Task: estimate the r2SCAN result for Hf3SnO8 (P1, no. 1).
Answer: ρ_calc 9.29 g/cm3, formation energy ΔE_cp relative to the most competing phases 34 meV atom⁻¹ and cohesion energy 7.04 eV per atom

Task: estimate the r2SCAN result for BaCu2Ge (Pmmn, no. 59).
Answer: ρ_calc 6.42 g/cm3, formation energy ΔE_cp relative to the most competing phases 60 meV atom⁻¹, cohesion energy 3.73 eV per atom and total density of states (TDOS) at E_F 0.25 per eV per atom

Task: estimate the r2SCAN result for CaPt4Ga2 (I4/mmm, no. 139).
Answer: ρ_calc 13.60 g/cm3, formation energy ΔE_cp relative to the most competing phases 191 meV atom⁻¹, cohesion energy 5.02 eV per atom and total density of states (TDOS) at E_F 0.35 per eV per atom

Task: estimate the r2SCAN result for Nb3Fe8Al (P3m1, no. 156).
Answer: ρ_calc 7.79 g/cm3, formation energy ΔE_cp relative to the most competing phases 42 meV atom⁻¹, cohesion energy 5.09 eV per atom and total density of states (TDOS) at E_F 0.76 per eV per atom